Calculated properties

According to HSE06 ΔSCF on r²SCAN+rVV10 geometries, an F atom (bonded to Cl, and to Hf of the surface; F-Cl 1.93 Å, F-surface Hf 2.20 Å) of intact adsorbed ClF3 on bare monoclinic HfO2(-111) (coverage 0.76 per nm²) (remark: its lab check passed, but had no case like this; at best metastable, as a reacted form is lower; less sure, as electrons probably drifted into a level that the hole pulls down) has a F 1s BE (vs. E_vac of the adsorbate-free surface, one-point calibration to experiment) of 689.94 eV.
At the HSE06 on r²SCAN geometries level, the nearest metal to an H on metal at an O vacancy holding one H (charge +1) in amorphous 2:1:1 indium-gallium-zinc oxide (remark: such values missed their lab check; a learned potential made the glass) shows a mean abs(C_Q) of ⁷¹Ga for 8 sites with Ga as that atom of 19.3 MHz, a lower end of the range of unsigned ⁷¹Ga quadrupole couplings C_Q at 8 such gallium sites of 6.3 MHz, a maximum magnitude of C_Q(⁷¹Ga) over 8 such Ga sites of 27.5 MHz and a site-to-site variation (1σ) in the magnitude of the ⁷¹Ga nuclear quadrupole coupling constant C_Q among 8 gallium sites of 6.6 MHz.
At the RPBE//rev-vdW-DF2 level, the formation of Mo(NH2)I3* and H* from Mo(NH3)I3* on the Mo/N-terminated β-Mo2N(001) slab (remark: close to its periodic image, so may depend on the cell's size; only an estimate, as no saddle converged) shows an energy barrier for the surface reaction from the adsorbed initial state of 0.60 eV.
According to rev-vdW-DF2, SiN(CH3)2/CoSi2(110) with mixed Co/Si termination has a net charge of the adsorbed species by Bader analysis of 0.25 e, a work function change upon adsorption at one adsorbate per 1.21 nm² of -0.68 eV and a highest unscaled harmonic adsorbate frequency ω_max of 2979 cm⁻¹.
At the HISS level, a Si dangling bond back-bonded to three Si atoms near the HfO2/Si(001) interface (0.7 Å into the Si from interface 2, the lower (001) face of Si against HfO2, total charge 0, reaction: Si• + H2S → Si-SH + H) (remark: one path at one site in one model; a route with other bond changes is lower; the released atom ends up bonded, not free; the reactants have a lower arrangement; not checked against measurements) shows an Ea (forward) of 0.24 eV.
According to DFT-r2SCAN, O substituting for N at the Σ5 (310)[001] symmetric tilt grain boundary in rock-salt TiN (substituting on the most open N site, one solute atom per 0.57 nm²) (remark: not checked against measurements) has a bulk-to-segregation-site energy difference for the solute, substitutional in bulk TiN as reference (negative = exothermic segregation) of -0.62 eV.
According to r²SCAN with semicore states, an O atom (bonded to 1 Ga and 3 Zn at 1.92 to 2.16 Å) in amorphous Ga-Zn-O with Ga:Zn = 2:1 (pristine structure from quench run 4) (remark: such values missed their lab check; a learned potential made the glass; the sign means little, as η is near 1) has a ¹⁷O QCC (C_Q) of -1.49 MHz.
At the B3LYP-D4/C-PCM level, the second intermediate in the aqueous cleavage of the Si-N bond of Si(CH3)(NH2)2-NHSiH3 (a cluster model of SiCN) by water (helped by NH3) (3 further explicit waters, etchant at 1 mol/L, associative path; at this point: adduct) shows a Si–N_LG distance (LG: leaving group) of 1.747 Å, a Si-O bond length (entering group) of 1.773 Å and an angle between the newly formed bond and the leaving-group bond of 90 °.
At the rev-vdW-DF2 level, the band of the bend of CH bonded to two C and Ir (mixed with the rock of CH2 bonded to two C; the 7th highest in wavenumber of 8 such; one mode per cell) at the reacting site after the step O-H* + Ir(EtCp)(cod) → O-Ir(cod)* + EtCpH (cod = 1,5-cyclooctadiene) on α-cristobalite SiO2(101) with 4.9 single silanols per nm² (1.6 nm² cell) (remark: such values missed their lab check in r2SCAN+rVV10; the product may have lower forms) shows a harmonic vibrational wavenumber ν̃ of 884 cm⁻¹.
At the DFT-r2SCAN level, interstitial Ru in 4H-SiC (space group P63mc) (net spin 1 μB at charge +1 and 0 μB at charge 0, in a metastable form at charge 0) (remark: one charge is never the lowest (negative U); a lower electronic state was found; such values missed their lab check) shows a lattice relaxation energy in charge state +1, starting from the relaxed structure of charge state 0 of 0.78 eV, a dimensionless Huang–Rhys coupling constant S for the defect relaxing in charge state +1 from its charge 0 geometry of 32, an effective vibrational energy ħΩ of the charge +1 state along the +1/0 configuration coordinate of 22 meV, a lattice relaxation energy in charge state 0, starting from the relaxed structure of charge state +1 of 0.42 eV, a dimensionless Huang–Rhys coupling constant S for the defect relaxing in charge state 0 from its charge +1 geometry of 15 and an effective vibrational energy ħΩ of the charge 0 state along the +1/0 configuration coordinate of 23 meV.
According to DFT-HSE06, Ge_Al in sapphire (alumina) (overall spin moment 1 μB when the defect charge is -2, 0 μB when it is -3) (remark: one charge is never the lowest (negative U); such energies were too low in their lab check) has an optical ionization energy (vertical) for electron detrapping from charge -3 of 2.00 eV and an Eem for hole capture at q = -3 (vertical, if radiative) of 6.12 eV.
At the rev-vdW-DF2//r²SCAN+rVV10 level, the etch step (*Ge)Ge(OH)3 + HCl(g) → *GeH + GeCl(OH)3(g) (HCl breaking the last Ge-Ge back bond) on (111)-oriented germanium in which every top surface atom carries one H atom (simulation box with 1.25 nm² in-plane area) (remark: r2SCAN+rVV10 missed its lab check on barriers) shows an energy barrier from the adsorbed reactants to the transition state of 1.48 eV, an E(TS) − E(separated reactants) of 1.04 eV and a reverse barrier height measured from the adsorbed product state of 1.18 eV.
At the PBEsol + harmonic transition-state theory on rescaled r²SCAN geometries and vibrations level, S_i migration in vanadium disilicide (VSi2) (space group P6_222, no. 180) (kick-out of Si by S, fastest direction, within the (001) plane) (remark: not checked against measurements; an unconverged hop may be higher; most of the impurity would be trapped at vacancies, so a measured diffusivity would be lower; reaching this path from the most stable site may cost more) shows a log₁₀ D (D in m²/s) at 100 °C of -12.1, a log₁₀ D (D in m²/s) at 400 °C of -9.7, a log₁₀ D (D in m²/s) at 800 °C of -8.6, an Arrhenius activation energy Ea of diffusion at 400 °C of 0.39 eV and a log10 of the diffusion pre-exponential factor D0 (m²/s) at 400 °C of -6.7.
According to optB88-vdW on rev-vdW-DF2 geometries, an ordered monolayer of the carboxylic acid C19H38O2 (R-COOH → RCOO* + ½ H2, R = octadecyl) on bare WC(0001), ending in W (coverage 4.55 molecules nm⁻², 1 per surface cell) (remark: not checked against measurements; noisy by about 0.05 eV) has a work function of the bare surface of 5.07 eV.
According to rev-vdW-DF2, the band of the Si-N stretch of N bonded to two C and Si (mixed with the N-C stretch of CH3 bonded to N; N-C stretch of CH2 bonded to C and N; one mode per cell) at the reacting site after the step Si-H* + Hf(NEtMe)4 → Si-NEtMe* + HfH(NEtMe)3 on H–Si(100)(2×1) with one Si–H bond per dimer atom (computational cell 1.2 nm² in area) (remark: the product may have lower forms) has an average bond length for the stretching mode of 1.745 Å.
At the LAK on r²SCAN geometries level, an O atom (bonded to 4 In at 2.12 to 2.36 Å) in amorphous form of In2O3 (pristine structure from quench run 7) (remark: such values missed their lab check; a learned potential made the glass) shows a ¹⁷O QCC (C_Q) of -2.94 MHz.
At the BEEF-vdW on rev-vdW-DF2 geometries level, an ordered monolayer of the carboxylic acid C13H26O2 (R-COOH → RCOO* + ½ H2, R = dodecyl) on bare θ-TaN(0001), ending in Ta (remark: this kind of calculation missed its lab check; at one density or more, a carboxylate has bent over, and binds through its carbon too) shows a most favourable monolayer density in terms of energy per molecule (of 3.84, 4.48 and 5.38) of 3.84 molecules/nm².
According to a collision-limit estimate on r²SCAN-D4//PBE0-D3(BJ), the gas-phase reaction V(SiMe3)Cl3 → VCl3 + SiMe3 (remark: not checked against measurements) has an upper-bound log10 k(p→∞) at 200 °C, with k in s⁻¹ of 0.7, an upper-bound log10 k(p→∞) at 300 °C, with k in s⁻¹ of 4.0 and an upper-bound log10 k(p→∞) at 400 °C, with k in s⁻¹ of 6.3.
According to DFT-HSE06, O on N's site next to Zr on Al's site in wurtzite AlN (space group P63mc) (charge 0, spin 1, about Cs symmetry, nucleus: Al with 4 N at 1.84 to 1.90 Å, 3.26 Å from the atom with the most spin, mean of 2 alike) (remark: the ground state is unsure; the isotropic part lacks core polarization) has an isotropic component of the aluminum-27 hyperfine interaction of 13.1 MHz and a b(²⁷Al) = (A∥ − A_iso)/2 of 0.87 MHz.
At the DFT-r2SCAN level, an In atom (bonded to 5 O; 2.91 Å from the defect) at interstitial H (charge -1; as H on metal; nearest metals Zn at 1.7 Å, Zn at 1.8 Å, In at 2.9 Å, Zn at 3.0 Å and Zn at 3.2 Å) in amorphous In-Zn-O with In:Zn = 1:2 (remark: not checked against measurements; a learned potential made the glass; usually not the lowest form at this charge; without the cell's charged background, about 0.2 eV higher per unit of positive charge; with the core hole its sign may differ) shows an initial-state indium 1s core-electron binding energy minus its mean value in the film without defects of 0.10 eV and an initial-state ΔBE(In 1s) vs. the same atom without the defect of 0.00 eV.
According to DFT-HSE06, the (B_Si + Hf_Si) complex in beta-silicon nitride (charge 0, spin 1/2, about Cs symmetry, nucleus: N with 3 Si at 1.75 to 1.76 Å, 2.82 Å from the atom with the most spin, mean of 2 alike) has an isotropic ¹⁴N hfcc of 6.27 MHz, a ¹⁴N dipolar HFCC A_dip (A∥ = A_iso + 2A_dip) of 4.52 MHz, a ¹⁴N nuclear quadrupole coupling constant of -1.38 MHz, a η_EFG of 0.17, a spin density integrated over the atom's Voronoi cell of 0.078 electrons and a spin-up minus spin-down s occupation in the atom's PAW sphere of 0.003 electrons.
At the r²SCAN on HSE06 geometries level, the (F_O + Y_Zr) complex in monoclinic zirconia (charge -1, spin 1/2, on the O site with 3 Zr at a mean 2.09 Å, about C1 symmetry, nucleus: Zr with 7 O at 2.08 to 2.26 Å, 3.24 Å from the atom with the most spin) (remark: hardly checked against measurements for such a metal; the orbital term is left out, and may be large; the isotropic part lacks core polarization; in a test radical the isotropic part was over 25% off the all-electron value) shows a Zr-91 spin-dipolar hyperfine constant A_dip (A∥ = A_iso + 2A_dip) of -5.99 MHz.
At the DFT-r2SCAN level, an O vacancy near the interface of a HfO2 and SiO2 bilayer on Si(001), HfO2 outermost (located 0.9 Å into the amorphous HfO2 film from interface 3, the second SiO2/HfO2 interface, bonded to 2 Hf atoms and 1 Si atoms) (remark: one site in one model; one charge is only metastable; includes a wider rearrangement of the stack; its rebonding leaves an atom further out short of a bond; not converged with the cell's size; a lower structure may be missing; the same calculation in HSE06 missed its lab check) shows a (+2/+1) charge transition level above the Si VBM of 1.54 eV.
At the optB86b-vdW on r²SCAN geometries level, zinc diffusion by exchange with a vacancy in tantalum hemicarbide (Ta2C) (space group P-3m1, no. 164) (substitutional on the Ta site, paired with V_Ta) (remark: the same calculation in r2SCAN missed its lab check) shows an extrinsic diffusion activation energy (fixed vacancy concentration) of 2.63 eV.
According to r²SCAN+rVV10, an isolated Ta adatom on Al(111) under 1.5% biaxial tensile strain (remark: this method missed its lab check on metal adatoms; the adatom is metastable, as it's lower once it enters or rearranges the surface) has an adatom adsorption energy, E_ads = E(slab+atom) − E(slab) − E(atom) of -4.313 eV.
According to harmonic transition-state theory on rev-vdW-DF2, the reaction Ti(N(CH3)2)3(Cp)* → Ti(N(CH3)2)3* + (Cp)* on Si-terminated C54-TiSi2(111) precovered with 7.7 CH3 per nm² (slab area 1.82 × 10⁻¹⁴ cm² per cell) (remark: this method missed its lab check on clean surfaces' barriers; the surface itself rearranges; an adsorbed state may be short-lived; only an estimate, as no saddle converged; may be too fast, as any rise to the separated fragments isn't counted) has a log10 of the forward rate constant in s⁻¹ at 200 °C of -8.9, a log10 of the forward rate constant in s⁻¹ at 300 °C of -4.9 and a log10 of the forward rate constant in s⁻¹ at 400 °C of -2.1.
At the PBE0-D3(BJ)//ωB97X-D3(BJ) level, the protonolysis reaction InCl3(g) + CH3SH(g) → In(CH3S)Cl2(g) + HCl(g) (remark: the same calculation in ωB97M-V missed its lab check on activation energies; the saddle lies below the separated products) shows an activation enthalpy at 298 K relative to the separated reactants on the singlet surface of -20.8 kJ mol⁻¹.
According to DFT-r2SCAN, Ga_i in tantalum disilicide (TaSi2) (space group P6_222, no. 180) (remark: not checked against measurements; it pushes an atom of Si off its site) has a Ga defect formation energy (reference: elemental bulk Ga) of 4.37 eV.
According to DD-PBE0 on HSE06 geometries, Fe_Y in cubic yttrium oxide (q = 0, S = 5/2, 6-fold coordinated Y site with a mean O–Y distance of 2.28 Å, approximate S6 symmetry) has a net unpaired spin on all iron atoms combined of 4.34 electrons, a net unpaired spin on all oxygen atoms combined of 0.64 electrons and a net unpaired spin on all yttrium atoms combined of 0.02 electrons.
According to HSE06 on r²SCAN geometries, amorphous 2:1:2 indium-gallium-zinc oxide (no defects) (remark: such values missed their lab check, which had only other elements; a learned potential made the glass) has a site-averaged absolute QCC (C_Q) of In-115, mean across 7 quenched structures of 209 MHz, a lower end of the range of mean ¹¹⁵In C_Q magnitudes across 7 quenched samples of 200 MHz, an average magnitude of the ¹¹⁵In quadrupole coupling constant C_Q, highest of 7 melt-quenched structures of 223 MHz and a 1σ variation of the mean ¹¹⁵In C_Q magnitude across 7 quenched samples of 10 MHz.
According to rev-vdW-DF2 on r²SCAN+rVV10 geometries, one O atom on free-standing graphene with a divacancy whose 4 rim atoms are replaced by O (remark: barely checked against measurements; a lower site may be missing) has an atomic binding energy at the strongest binding site (free-atom reference, exothermic positive) of 3.72 eV, an E(adsorbed) − E(sheet) − ½E(O2), deepest site of -0.66 eV and a deepest-site energy with respect to the adsorbed atom on the undefected layer of -1.55 eV.
According to HSE06 on r²SCAN geometries, an O atom (bonded to 2 In, 1 Ga and 1 Zn; 3.22 Å from the defect) at an O vacancy holding two H (charge +2; as one H on metal and a hydroxyl; the missing O was bonded to 4 In; nearest metals In at 2.1 Å, In at 2.3 Å, In at 2.3 Å, In at 2.6 Å and Ga at 3.5 Å) in amorphous 3:1:2 indium-gallium-zinc oxide (remark: such values missed their lab check; a learned potential made the glass) has a ¹⁷O QCC (C_Q) of -2.94 MHz.